Simulation summary

Formula  Symmetry  System  Functional  Result
Pd9WMg2  P4/mmm, tetragonal  zinc incorporated on the magnesium sublattice, 1 out of 8  r2SCAN  unit-cell edge length a 3.900 angstrom; c-axis length 11.87 angstrom; mean distance between the dopant and its 12 nearest neighbours 2.773 angstrom; atomic volume change ΔΩ/Ω0 -0.335 %
TiSr2O3F2  P4/nmm, tetragonal  (100) surface plane, thickness t = 9.4 Å  r2SCAN+D3(BJ)  specific surface energy 0.96 J/m2